Compound  Case  Theory  Remark  Result
pristine TiN(100)  reaction W(CO)6 → W(CO)5* + CO* at a full inhibitor layer of aniline (bound by aniline → C6H6N* + ½ H2; 4.5 per nm²), 1.78 nm² of surface per supercell  r2SCAN+rVV10  not checked against measurements  reaction energy (from the separated reactants to the adsorbed products) 0.93 eV
a-HfO2 slab with 6.7 surface OH per nm²  reaction C11H19O2* + H2O → Hthd + OH* at a full inhibitor layer of 2,2,6,6-tetramethyl-3,5-heptanedione (enol) (bound by Hthd + OH* → C11H19O2* + H2O; 1.7 per nm²), 1.19 nm² of surface per supercell  optB88-vdW//r2SCAN+rVV10  r2SCAN+rVV10 missed its lab check on layers' densities and losses; one patch of a glass that a learned potential made  reaction energy (from the separated reactants to the adsorbed products) 0.69 eV; reaction energy (from the separated reactants to the separated products) 1.38 eV; desorption energy of the gaseous product 0.69 eV
amorphous MoO3 with 4.1 OH/nm² (model of the native oxide on Mo)  reaction Hf(NMe2)4 → Hf(NMe2)3* + NMe2* (Hf(NMe2)4 = tetrakis(dimethylamido)hafnium) at a full inhibitor layer of pyridine (bound by pyridine → C5H4N* + H*; 2.0 per nm²), 1.46 nm² of surface per supercell  r2SCAN+rVV10  not checked against measurements; a structure isn't fully relaxed; a surface atom is drawn up, over an unknown barrier; one patch of a glass that a learned potential made  reaction energy (from the separated reactants to the adsorbed products) -1.74 eV
a-SiO2 slab with 4.1 surface OH per nm²  reaction O-H* + Ru(EtCp)2 → O-Ru(EtCp)* + EtCpH (Ru(EtCp)2 = bis(ethylcyclopentadienyl)ruthenium) at a full inhibitor layer of (dimethylamino)dimethyl(3,3,3-trifluoropropyl)silane (bound by SiMe2(C2H4CF3)(NMe2) + H* → SiC5H10F3* + C2H7N; 2.1 per nm²), 1.45 nm² of surface per supercell  rev-vdW-DF2//r2SCAN+rVV10  not checked against measurements; one patch of a glass that a learned potential made; the slab has a lower form  reaction energy (from the separated reactants to the adsorbed products) 1.48 eV
bare tungsten(110)  reaction Al(iBu)3 → Al(iBu)2* + iBu* (Al(iBu)3 = triisobutylaluminium) at a full inhibitor layer of aniline (bound by aniline → C6H6N* + ½ H2; 2.7 per nm²), 1.48 nm² of surface per supercell  r2SCAN+rVV10  not checked against measurements  reaction energy (from the separated reactants to the adsorbed products) 1.00 eV
bare copper(111)  reaction Ir(MeCp)(chd) → C12H14Ir* + H* (by C-H scission; Ir(MeCp)(chd) = (1,3-cyclohexadiene)(methylcyclopentadienyl)iridium), 0.88 nm² of surface per supercell  r2SCAN+rVV10  not checked against measurements  reaction energy (from the separated reactants to the adsorbed products, with the surface annealed) -0.84 eV